Calculated properties

Ni2Si (space group Pnma), Ge migration by the vacancy mechanism, on Ni's site, paired with a vacancy of Ni, axes b < a < c; r²SCAN (remark: not checked against measurements); solute-vacancy binding energy (positive if they attract) 0.34 eV
TaN (space group P-62m), V migration by the vacancy mechanism, on Ta's site, paired with a vacancy of Ta; RPBE on r2SCAN geometries (remark: not checked against measurements; may not be converged with the cell's size); solute-vacancy binding energy (positive if they attract) -0.01 eV
Ta2AlC (space group P63/mmc), Ni migration by the vacancy mechanism, on Al's site, paired with a vacancy of Al; r²SCAN (remark: not checked against measurements); solute-vacancy binding energy (positive if they attract) -0.18 eV
RuSi (space group Pm$\bar{3}$m, No. 221), Pd diffusion by exchange with a vacancy, substitutional on the Ru site, paired with V_Ru; optB86b-vdW on r2SCAN geometries (remark: not checked against measurements; may not be converged with the cell's size); solute-vacancy binding energy (positive if they attract) 0.33 eV
ScAl (space group Pm$\bar{3}$m, No. 221), Ga diffusion by exchange with a vacancy, from substitutional Ga on the Sc sublattice plus an Sc vacancy, the most stable pair having Ga on an Al site; RPBE on r2SCAN geometries (remark: not checked against measurements; the host rearranges differently round the pair and the lone vacancy); solute-vacancy binding energy (positive if they attract) 0.32 eV
HfB2 (space group P6/mmm), Zr migration by the vacancy mechanism, on Hf's site, paired with a vacancy of Hf; r²SCAN (remark: not checked against measurements; may not be converged with the cell's size); solute-vacancy binding energy (positive if they attract) 0.00 eV
WC (space group P-6m2), In migration by the vacancy mechanism, on W's site, paired with a vacancy of W; PBEsol on r2SCAN geometries (remark: not checked against measurements); solute-vacancy binding energy (positive if they attract) 0.91 eV
NbC (space group Fm-3m), In migration by the vacancy mechanism, on Nb's site, paired with a vacancy of Nb; optB86b-vdW on r2SCAN geometries (remark: not checked against measurements); solute-vacancy binding energy (positive if they attract) -0.14 eV
Ni$_2$Al$_3$ (space group P$\bar{3}$m1, No. 164), Y diffusion by exchange with a vacancy, substitutional on the Al site, paired with V_Al; PBEsol on r2SCAN geometries (remark: not checked against measurements; the host rearranges differently round the pair and the lone vacancy); solute-vacancy binding energy (positive if they attract) 2.12 eV
NbB$_2$ (space group P6/mmm, No. 191), Ir diffusion by exchange with a vacancy, substitutional on the Nb site, paired with V_Nb; r²SCAN (remark: not checked against measurements; the ideal crystal is unstable in this method); solute-vacancy binding energy (positive if they attract) 0.21 eV
Nb$_4$N$_3$ (space group I4/mmm, No. 139), Pt diffusion by exchange with a vacancy, substitutional on the Nb site, paired with V_Nb; RPBE on r2SCAN geometries (remark: not checked against measurements); solute-vacancy binding energy (positive if they attract) 0.64 eV
ZrC (space group Fm$\bar{3}$m, No. 225), Rh diffusion by exchange with a vacancy, substitutional on the C site, paired with V_C; PBEsol on r2SCAN geometries (remark: not checked against measurements); solute-vacancy binding energy (positive if they attract) 0.33 eV